First-principles data

MnBr(CO)$_3$ → MnBr(CO)$_2$ + CO (gas phase) / CCSD(T)//ωB97X-D3(BJ) (remark: not checked against measurements; some of this molecule's thresholds have a large triples correction) / bond dissociation energy at 0 K 1.23 eV
the gas-phase dissociation Hdmamp → dmamp + H, parent molecule: 1-dimethylamino-2-methyl-2-propanol, dmamp: 1-dimethylamino-2-methyl-2-propoxyl radical / CCSD(T)//ωB97X-D3(BJ) (remark: not checked against measurements) / bond dissociation energy at 0 K 4.55 eV